formula	system	method	remark	energy to desorb the etch product [eV]
m-HfO₂(-111) chlorinated to 9.2 Cl per nm²	reaction Hf(CH3CN)* + 4 Cl* → Hf vacancy + HfCl4(CH3CN)(g) at a top Hf atom (originally bonded to 4 O and 3 Cl), surface unit cell of 1.31 nm²	rev-vdW-DF2//r2SCAN+rVV10	not checked against measurements; includes the strain of a crowded layer; may include a rearrangement of the surface	1.72